[r²SCAN] BaHo2PtO5 in Pnma: K_0 = 121 GPa
[PBEsol] rock salt hafnium(III) nitride, compare: structure: PBEsol band gap = 0.00 eV; vs observed: band gap 0 eV (a metal, no gap)
[r2SCAN+rVV10] Ag2 Br6 Cd4 I18 Mg7 in #149: K_0 = 23 GPa
[r²SCAN] Ge4 K4 Nb3 O20 Ta1 in #4: K_0 = 66 GPa